DFT results

## InTaO₄ (Cmc2₁)
BEEF-vdW results
electron effective mass: 0.50 mₑ